Computed values

r2SCAN+rVV10 gives a free-standing (001) film of 6 cation layers cut from monoclinic (P21/c) ZrO2 (2×1 cell, bare, doped with 2 Al for Zr and 1 O vacancy per 54 Å² cell, dopants in the outermost cation layer) (remark: not checked against measurements) an average effective coordination number of Al of 4.35, an average bond length around aluminum of 1.837 Å, a mean net atomic charge of Al from Bader analysis of 2.49 e, a shortest Al–Al distance of 3.58 Å, a distance from the O vacancy to the nearest Al atom of 2.31 Å and an average change in host bond vectors far from the dopant sites of 0.01 Å.